DFT results

At the PBEsol ΔSCF on r2SCAN+rVV10 geometries level, a C atom (in CH3In; bonded to 3 H and In) of reacted InMe3 (split into CH3In (on O) and 2 × CH3 (on Al)) on bare, unpassivated (0001) surface of the α polymorph of Al2O3 (adsorption density 0.73 nm⁻²) (remark: its lab check passed, but had no case like this; other products may be lower) shows a binding energy E_b of the carbon 1s level with respect to the vacuum level of the surface without adsorbates (calibrated to one measured line) of 289.33 eV. According to PBE0-D3(BJ), the gas-phase reaction In(NMe2)2(OH) → In(NMe2)2 + OH has a d_reactant(In-O), leaving ligand of 1.994 Å, an overall Wiberg-Mayer bond order between the leaving ligand and the rest of the complex of 0.78, a compliance-based force constant of the bond that breaks of 284 N/m, a net Bader charge on the leaving group in the reactant of -0.65 e and a non-ZPE-corrected dissociation energy to fragments in their unrelaxed geometries of 371 kJ/mol. At the r2SCAN+rVV10 level, the reaction In* + CH3SH(g) → In(SCH3)* + H* (on O) at a top In atom (originally bonded to 5 O) on bare bixbyite In2O3(111) (1.78 nm² cell) (remark: not checked against measurements; a state may be metastable) shows a reaction energy for uptake of the ligand of -1.08 eV. According to RPBE//r2SCAN+rVV10, the reaction GeH3* + H* → GeH2* + H2(g) (elimination from an adsorbed fragment; the group's H leaves with the other site's H, and its Ge atom bonds to that site) at two neighbouring rebonded atoms at a step's foot (Si-GeH3 and Si-H) on otherwise H-covered Si(001)-2×1 with rebonded SB steps (4.73 nm² cell) (remark: not checked against measurements) has a reaction energy to the separated products of 0.87 eV, a surface reaction energy excluding product desorption of 0.90 eV and a product desorption energy of -0.04 eV. At the r2SCAN on r2SCAN+rVV10 geometries level, a free-standing (0001) film of 2 cation layers cut from wurtzite (P63mc) ZnO (2×2 cell, with 2 × (OH⁻ added on the positive face and H⁺ added on the negative face) per 36 Å² cell) (remark: not checked against measurements) shows a surface energy per unit area (mean of both faces, relative to the crystal and free H2O at 0 K) of 0.5 J/m2 and an energy relative to bulk wurtzite (P63mc) and isolated H2O at 0 K of 261.5 meV per cation. According to r2SCAN+rVV10 on rescaled r2SCAN geometries, Br trapped at a vacancy of Ni in NiAl in Pm-3m (Br next to 8 Al and 6 Ni) (remark: not checked against measurements; the small cell strains the interstitial, raising its energy) has a binding energy E_b between the vacancy and the Br interstitial (zero-point vibrations omitted, positive if binding is favourable) of 4.01 eV and a Br–vacancy binding energy (relative to interstitial Br, positive for attraction, with r2SCAN ZPE correction) of 4.03 eV. At the r2SCAN + T-matrix and Boltzmann transport level, the iron interstitial (Fe_i) in cubic diamond (carbon) (1 × 10²⁰ cm⁻³ defects in the +1 charge state, 1 unpaired electron each, excluding scattering by free carriers) (remark: this method missed its lab check on dopants that give free carriers; leaves out scattering by the defect's spin or reorientation) shows a lattice thermal conductivity reduction at room temperature of 83 % and an increase in inverse thermal conductivity at room temperature of 2.0 m K/kW. According to RPBE, an O vacancy near the interface of SiO2 on Si0.75Ge0.25(001) at the in-plane lattice constant of Si (0.9 Å into the Si0.75Ge0.25 from interface 1, total charge 0, reaction: Si-Si + H2 → Si-H + H-Si) (remark: one path at one site in one model; the reactants have a lower arrangement; not checked against measurements) has a forward energy barrier of 1.47 eV and a ΔE_rxn of -0.28 eV. At the ωB97M-V//ωB97X-D3(BJ) level, the gas-phase ion-pair formation e⁻ + BMe2(NSi2H6) → BMe(NSi2H6)⁺ + CH3⁻ + e⁻ (remark: not checked against measurements) shows a thermodynamic threshold energy at 0 K of 9.68 eV. At the ωB97M-V//ωB97X-D3(BJ) level, gaseous CH3C(O)CHC(CH3)N (remark: not checked against measurements) shows an adiabatic ionisation potential (AIP) for forming the rearranged cation of 5.66 eV. At the r2SCAN+rVV10 level, an isolated Rh adatom on Rh(111) with 0.25 ML of Ag substituted into the surface layer (remark: this method missed its lab check on metal adatoms; functionals disagree on its spin; the slab's magnetism may be an artefact; the added element's arrangement is assumed) shows an adsorption energy relative to the free atom (negative = bound) of -4.339 eV. According to PBE0-D3(BJ)/SMD//B3LYP-D4, the aqueous cleavage of the Si-B bond of Si(OH)3-BH3⁻ (a cluster model of boron-doped silicon) by OH⁻ (with 3 extra water molecules treated explicitly, 1 mol L⁻¹ etchant, via a dissociative pathway) (remark: this method missed its lab check; continuum solvation is poor at so high a charge) has a ΔG_RC relative to isolated reactants (T = 25 °C) of 12.9 kJ/mol, a Gibbs energy of the first transition state relative to the separated reactants (Si-B breaks and 2 H transfers, 25 °C) of 125.6 kJ/mol, a relative Gibbs free energy of the intermediate at 25 °C (bond broken and not replaced, separated reactants = 0) of 33.3 kJ/mol, a G_rel(TS2) at 25 °C (Si–O bond making, isolated reactants = 0) of 67.4 kJ/mol and a Gibbs free energy of the product complex relative to the separated reactants at 25 °C of -93.7 kJ/mol.